Calculated properties

According to PBE0@PBE, MoSeTe (space group P-3m1, trigonal) has a computed smallest direct gap of 2.433 eV.
According to r²SCAN, V4CN3 (space group Pm-3m, cubic) ([001] axis strained uniaxially by -1.2%) has a density of 6.191 g/cm³, a mean distance to the nearest neighbour of 2.033 Å, a shortest distance from V to its first shell of neighbours of 2.033 Å, a longest distance from V to its first shell of neighbours of 2.062 Å and a mean transverse strain of 0.208 %.